First-principles data

[LAK] GaSe (gallium(II) selenide), two-dimensional (2D) nanosheet, +1.6% in-plane biaxial strain: ionization potential (IP) = 6.0 eV
[PBEsol] CuInP2Se6 (copper indium selenophosphate), two-dimensional (2D) nanosheet, uniaxial strain εxx = -1%, x ∥ shortest lattice vector: ionization potential (IP) = 5.0 eV
[r2SCAN] SnS2 (tin(IV) sulfide), two-dimensional (2D) nanosheet: ionization potential (IP) = 7.1 eV
[HSE06] PbO (lead monoxide), two-dimensional (2D) nanosheet: ionization potential (IP) = 5.2 eV
[PBE] CoCl2 (cobalt(II) chloride), two-dimensional (2D) nanosheet, +2.4% in-plane biaxial strain: ionization potential (IP) = 6.4 eV
[HSEsol] InTe (indium monotelluride), two-dimensional (2D) nanosheet: ionization potential (IP) = 6.0 eV
[rSCAN] VSe2 (vanadium diselenide), two-dimensional (2D) nanosheet, +2% in-plane biaxial strain: ionization potential (IP) = 6.0 eV
[LDA] PtSnS2Se2, two-dimensional (2D) nanosheet, uniaxial strain of +1% in the sheet plane, transverse to the shortest primitive vector (remark: doubtful): ionization potential (IP) = 5.6 eV